Within LDA (VWN), ScNb2Mg [P4/mmm] is found to have a mean Fermi speed of 2.683 10⁵ m/s. the In-Cu-Bi compound InCu2Bi [#59] was studied in WC, where its mean atomic volume equals 19.9 Å³/atom. Zr4Si2CN [P-3m1] was studied in MS0, where its density of states within about 0.2 eV of the Fermi energy equals 0.344 states/eV per atom. the barium tantalum fluoride BaTa2F6 [#162] was studied in TM, where its mean atomic volume equals 14.8 Å³/atom. the molybdenum indium gallium oxide Mo2InGaO8 [#44] was studied in PET-OMat-S (machine-learned potential), where its G_Hill equals 77.57 GPa, its Young's modulus (Voigt–Reuss–Hill average) equals 203.9 GPa, its maximum zone-centre vibrational frequency of the computational cell equals 759.0 cm-1, its excess enthalpy over a mechanical mixture of I41md MoGaO4 and I41md MoInO4 equals 11.75 meV/atom, its Voigt-Reuss-Hill Poisson ratio ν_VRH equals 0.315 and its isotropic aggregate V_P equals 6.939 km s⁻¹. Within r²SCAN+SOC, ordered RhIn0.2Al0.8 [#123] is found to have an E_form of -1.03 eV/atom. the Ta-Pd compound TaPd [#129] (+1.6% [100] uniaxial strain) was studied in EAM (force field), where its minimum optical phonon frequency ω_min at the Γ point (imaginary modes negative) equals 112.9 cm-1. the copper mercury aluminum selenide CuHg2AlSe4 [#82] was studied in SevenNet-l3i5 (machine-learned potential), where its E_form equals -0.43 eV/atom. V3HfS3Se5 [#6] was studied in PBEsol+SOC, where its total magnetic moment per atom equals 0.25 μB per atom. Sn2S2SeTe [#156] was studied in HSE06+D3(BJ), where its density of states within about 0.2 eV of the Fermi energy equals 0.125 states/eV per atom, its G_Hill equals 20.76 GPa, its Young's modulus (Voigt–Reuss–Hill average) equals 53.12 GPa, its elastic modulus C11 equals 99.73 GPa, its elastic modulus C12 equals 44.68 GPa and its elastic modulus C13 equals 19.48 GPa. Within r2SCAN, Al2BAs3 [#119] (under 2 GPa) is found to have an a of 3.746 angstrom, a cell parameter along the c axis of 16.49 angstrom, a crystallographic density D_x of 4.155 g cm⁻³, a mean distance to the closest neighbouring atom of 2.289 angstrom, a shortest As–neighbor distance in the first coordination shell of 2.188 angstrom and a longest As bond length in the first coordination shell of 2.405 angstrom. Within AM05, ScAlN2 [Pmmn] (+1.5% uniaxial strain along [100]) is found to have a mean atomic volume of 9.9 Å³/atom. Within r2SCAN, Be2CdZnTe2Se2 [Pmm2] is found to have a static ε_r of 9.8. Within MS0, ordered Hf0.25Zr0.75O2 [#25] is found to have a calculated min. direct gap of 4.941 eV. Within PET-MAD-S 1.6 (machine-learned potential), ordered InAs0.8Sb0.2 [#119] is found to have an E_form of -0.34 eV/atom. Within HISS, GaTeH [#1] is found to have a calculated bandgap energy of 2.22 eV. the Nb-Pd-Cu compound NbPd2Cu [#123] was studied in PBEsol, where its density of states within about 0.2 eV of the Fermi energy equals 1.724 states/eV per atom, its mean Fermi speed equals 2.046 10⁵ m/s, its spin polarisation near the Fermi level equals 6.79 % and its maximum spin magnetic moment on a single atom equals 0.387 μ_B. Within mBEEF, the vanadium molybdenum tantalum sulfide VMo2TaS8 [#25] (shear strain of +4.5% between the [010] and [100] directions) is found to have a calculated bandgap energy of 0.00 eV. Within r2SCAN, MgHfZnGa [Pmmm] is found to have a crystallographic density D_x of 8.094 g cm⁻³, a mean distance to the closest neighbouring atom of 2.842 angstrom, an a of 3.881 angstrom, a lattice constant b of 4.152 angstrom, a cell parameter along the c axis of 4.302 angstrom and a mean distance d_avg of the 12 nearest atoms from the Hf site of 2.909 angstrom. the lead tin bromide Pb2SnBr6 [#166] was studied in LDA (remark: without LO-TO splitting), where its ω_max(Γ) equals 168 cm-1. Sb6S2Se2Te5 [#12] was studied in rVV10, where its E_form equals -0.19 eV/atom. Within r2SCAN, Sn2GeSi9 [#156] is found to have a mean atomic volume of 22.5 Å³/atom. the cesium thallium lead chloride CsTlPb2Cl6 [#146] was studied in PBEsol, where its E_form equals -1.33 eV/atom. Within SOGGA, CoBaAsO6 [#149] is found to have a minimum optical phonon frequency ω_min at the Γ point (imaginary modes negative) of 91.20 cm-1. Within HSE06, the scandium indium gallium nitride Sc3In3GaN7 [#160] (remark: doubtful: the step to a band edge, which was taken from another method's bands, may not hold here) is found to have a calculated min. direct gap of 2.037 eV. Within r2SCAN, TeO3 [R-3c] (-1.5% biaxial strain in the (11-20) plane) is found to have a strain energy E_s of 5.747 meV/atom and a mean biaxial stress (tension positive) of -5.467 GPa. ZnCd5SSe5 [#146] was studied in PBEsol, where its Debye temperature (elastic) equals 197.3 K. Within PET-MAD-S 1.6 (machine-learned potential), the strontium zinc fluoride SrZn2F6 [#162] (+2% strain along the [1-100] axis, no transverse cell relaxation) is found to have a strain energy E_s of 2.048 meV/atom and a uniaxial tensile stress (negative in compression) of 2.260 GPa. the Sr-Zn-In compound Sr3ZnIn2 [#123] was studied in PET-OMat-S (machine-learned potential) (remark: without LO-TO splitting), where its ω_max(Γ) equals 108 cm-1. the lithium strontium phosphide LiSrP [#166] was studied in r2SCAN, where its mean atomic volume equals 26.9 Å³/atom. Within PET-OMat-S (machine-learned potential), YSH [#194] (ε_biax = +1% in the (11-20) plane) is found to have a minimum optical phonon frequency ω_min at the Γ point (imaginary modes negative) of 113.9 cm-1. SrSiF6 [Fm-3m] was studied in r2SCAN, where its E_form equals -3.72 eV/atom.